First-principles data

We ran r2SCAN ΔSCF on r2SCAN+rVV10 geometries on a C atom (in C6H19GaN3; bonded to 3 H and N; C-N 1.48 Å; one of 2 alike) of reacted Ga(NMe2)3 (turned into C6H19GaN3 (with H from the slab, on O)) on α-cristobalite SiO2 (101) with silanol number α_OH = 4.9 nm⁻² (single silanols) (θ = 0.61 nm⁻²) (remark: not checked against measurements; other products may be lower) and found that its core-level C 1s binding-energy shift (relative to C bonded to 3 H and N in gaseous Ga(NMe2)3) is 0.86 eV, its initial-state part of the C 1s shift (relative to C bonded to 3 H and N in gaseous Ga(NMe2)3) is 1.50 eV and its final-state (screening) part of the C 1s shift (relative to C bonded to 3 H and N in gaseous Ga(NMe2)3) is -0.64 eV.